At the r2SCAN level, Ba2SrAl2As4 (space group C2/m) (on the lattice of Ba2CaAl2As4) shows an avg. NN distance rNN of 2.692 Å and a mean Sr-site bond distance (CN = 10) of 3.261 Å.